{"compound": "In-Ga-O in the amorphous phase (In:Ga at. ratio 2:1)", "system": "In atom (bonded to 5 O and 1 H; to 6 O without the defect; 2.16 Å from the defect) at an O vacancy holding one H (charge +1; as H on metal; the missing O was bonded to 2 In and 2 Ga; nearest metals Ga at 2.0 Å, In at 2.0 Å, In at 2.2 Å, Ga at 2.5 Å and Ga at 3.7 Å)", "method": "HSE06 on r2SCAN geometries", "remark": "such values missed their lab check, which had only other elements; a learned potential made the glass", "quadrupole coupling constant C_Q of ¹¹⁵In [MHz]": -197}
{"compound": "amorphous oxide with a metal composition of In:Ga:Zn = 3:2:1", "system": "In atom (with a share of the trapped electrons; neighbours O at 2.11, 2.22 and 2.25 Å; nearest metal In at 2.92 Å; 2.64 Å from the defect) at interstitial H (charge -1; as a hydroxyl; nearest metals Ga at 2.3 Å, Ga at 2.5 Å, In at 2.6 Å, In at 3.1 Å and In at 3.2 Å)", "method": "HSE06 on r2SCAN geometries", "remark": "such values missed their lab check, which had only other elements; a learned potential made the glass; metals trap two of the electrons, and in HSE06 such forms are almost never as stable as charge +1; includes a lasting rearrangement of the glass", "quadrupole coupling constant C_Q of ¹¹⁵In [MHz]": -359, "EFG tensor asymmetry": 0.30}
{"compound": "In-Zn-O in the amorphous phase (In:Zn at. ratio 5:1)", "system": "In atom (bonded to 6 O at 2.16 to 2.39 Å), pristine, quenched model 4", "method": "HSE06 on r2SCAN geometries", "remark": "such values missed their lab check, which had only other elements; a learned potential made the glass", "quadrupole coupling constant C_Q of ¹¹⁵In [MHz]": 156}
{"compound": "In-Zn-O in the amorphous phase (In:Zn at. ratio 2:1)", "system": "In atom (bonded to 5 O; 3.14 Å from the defect) at interstitial H (charge +1; as a hydroxyl; nearest metals In at 2.6 Å, In at 2.7 Å, In at 3.0 Å, In at 3.1 Å and In at 3.1 Å)", "method": "LAK on r2SCAN geometries", "remark": "such values missed their lab check, which had only other elements; a learned potential made the glass; includes a lasting rearrangement of the glass", "quadrupole coupling constant C_Q of ¹¹⁵In [MHz]": 379}
{"compound": "amorphous In-Ga oxide (In:Ga = 3:1)", "system": "In atom (bonded to 5 O at 2.07 to 2.36 Å), defect-free, quenched sample 5", "method": "r2SCAN", "remark": "such values missed their lab check, which had only other elements; a learned potential made the glass", "quadrupole coupling constant C_Q of ¹¹⁵In [MHz]": 260, "EFG tensor asymmetry": 0.89}